LiAcFeH6 in P3m1, trigonal by PBEsol -> theoretical VBM–CBM gap 0.6 eV